DFT (r2SCAN) predicts that Sc5Zn2Ga5 (space group Immm) has an interband ε2 (3 eV) of 14 and an interband ε2 (5 eV) of 10.
r2SCAN+rVV10 shifted to the HSE06 gap predicts that Au3Na2CsSb2 (space group No. 166) has a refractive index at 589 nm (across c) of 4.13 and a refractive index at 589 nm (along c) of 4.18.